First-principles data

1. Sc6As4TeS (C2/m): HSEsol calculated energy gap 0.00 eV